Calculated properties

1. RbUO3 (space group Pm-3m): PBE0 net spin moment 0.2 Bohr magnetons per atom
2. AlGeO3 (space group P-31m): HSE06 computed bandgap 5.0 eV
3. PtNi3Ge4 (space group Pm): r²SCAN+rVV10 DOS near E_F (about ±0.4 eV) 0.308 states/eV per atom
4. BiTaO4 (space group P-1): MS0 (remark: doubtful: it includes the strain energy of another functional's geometry) formation energy per atom -2.3 eV atom⁻¹
5. YTaN2 (space group R-3m): N12 DOS near E_F (about ±0.2 eV) 0.346 states/eV per atom, mean magnitude of the group velocity on the Fermi surface 6.162 10⁵ m/s
6. Ni2CuIn2 (space group P-3m1): LDA DOS near E_F (about ±0.2 eV) 0.573 states/eV per atom
7. BaSr2Ga2Si2(100) surface (space group Immm), thickness t = 10.4 Å: HSE06 (remark: doubtful: it includes the strain energy of another functional's geometry) surface energy σ 0.9 J/m2
8. MgAu2F8 (space group C2/m), ultrathin sheet, 2-layer slab: rVV10 computed bandgap 1.6 eV